{"compound": "LuLaIr6B4", "space_group": "P6/mmm", "method": "PBE", "density of states within about 0.4 eV of the Fermi level [states/eV per atom]": 0.359}
{"compound": "orthorhombic SrHfCu8Ge2", "space_group": "Cmmm, orthorhombic", "system": "(010) biaxial strain, ε = -0.8%", "method": "PBEsol", "density of states within about 0.4 eV of the Fermi level [states/eV per atom]": 0.415, "mean in-plane stress, positive in tension [GPa]": -1.870}
{"compound": "trigonal BiTaC2", "space_group": "P3m1, trigonal", "system": "in the unit cell of BiVC2", "method": "rev-vdW-DF2", "density of states within about 0.4 eV of the Fermi level [states/eV per atom]": 0.355}
{"compound": "monoclinic W3MoSi8", "space_group": "C2/m, monoclinic", "system": "2 GPa", "method": "PBEsol", "density of states within about 0.4 eV of the Fermi level [states/eV per atom]": 0.124}
{"compound": "monoclinic AuAg2Cu2In7", "space_group": "P2, monoclinic", "method": "PBEsol", "density of states within about 0.4 eV of the Fermi level [states/eV per atom]": 0.357}
{"compound": "TiMoN2", "space_group": "P-6", "system": "+0.8% biaxial strain in the (0001) plane", "method": "PBEsol", "density of states within about 0.4 eV of the Fermi level [states/eV per atom]": 0.297, "energy relative to the unstrained cell [meV/atom]": 2.387, "mean in-plane stress, positive in tension [GPa]": 4.922}
{"compound": "TaMoN2", "space_group": "P-6", "method": "RPBE", "density of states within about 0.4 eV of the Fermi level [states/eV per atom]": 0.457}
{"compound": "orthorhombic Co3PtSi8", "space_group": "Pmmm, orthorhombic", "method": "revPBE", "density of states within about 0.4 eV of the Fermi level [states/eV per atom]": 0.286}
{"compound": "orthorhombic InCuO", "space_group": "Cmme, orthorhombic", "method": "PBE", "density of states within about 0.4 eV of the Fermi level [states/eV per atom]": 0.168}
{"compound": "hexagonal Cd5ZnO6", "space_group": "P-6m2, hexagonal", "method": "PBE", "remark": "doubtful", "density of states within about 0.4 eV of the Fermi level [states/eV per atom]": 0.044}
{"compound": "orthorhombic Ta3NbSe10", "space_group": "Pmm2, orthorhombic", "method": "r2SCAN", "density of states within about 0.4 eV of the Fermi level [states/eV per atom]": 0.389}
{"compound": "tetragonal Cu2SiO4", "space_group": "I4_1/amd, tetragonal", "system": "+2.4% biaxial strain parallel to (001), zero out-of-plane strain", "method": "PBE", "density of states within about 0.4 eV of the Fermi level [states/eV per atom]": 0.225, "spin polarisation near the Fermi level [%]": -7.11, "largest spin moment on one atom [μB]": 0.575, "energy relative to the unstrained cell [meV/atom]": 18.12, "mean in-plane stress, positive in tension [GPa]": 10.20}